First-principles data

lithium calcium oxide (Li10Ca2O7) [P-3m1, no. 164]
functional: DFT-r2SCAN
net magnetic moment: 0.0 μB/atom

CdCl2·H2O [C2/m]
functional: r2SCAN+rVV10
density: 3.34 g/cm³
energy above competing phases: 51 meV/atom
cohesive energy: 3.11 eV/atom